Computed values

- HfZr2Sn3N8 (space group C2/m): PBEsol0 (remark: doubtful: it includes the strain energy of another functional's geometry) ΔE_mix vs. R-3m Hf3Sn3N8 and R-3m Zr3Sn3N8 0.599 meV atom⁻¹